| Compound | Space group | Theory | Result |
|---|---|---|---|
| TlCuO | Pnma | r2SCAN+U | net magnetization 0.00 μB per atom |
| Zr5HfN5 | C2/m | anisotropic Eliashberg theory in r2SCAN | anisotropic Migdal–Eliashberg critical temperature Tc calculated with r²SCAN 5.5 K |
| Lu2AlO7P | Cm | hybrid DFT (HSE06) | calculated smallest direct gap 6.27 eV; calculated band gap with SOC 6.26 eV; density ρ 6.09 g/cm^3; ΔE vs. competing phases 62 meV atom⁻¹ |
| Ni4Ba | P-3 | DFT (PBEsol) | elastic shear modulus 19 GPa; modulus of elasticity in tension 51 GPa |
| AuSr2P | Fm-3m | hybrid DFT (HSE06) | volume 26.7 Å³ per atom |
| InK3Sb2 | Ibam | r2SCAN+rVV10 | ΔEf -0.57 eV per atom |
| WReB | P4/mbm | Meep, on r2SCAN | dense-line contrast of the mask 95.2 %; mask's best-focus shift between two pitches 5.6 nm |
| half-Heusler HfCoBi | F-43m | r2SCAN with the gap of HSE06, with independent particles | optical constant k of the film at 365 nm 2.92; refractive index n of the film at 365 nm 4.26 |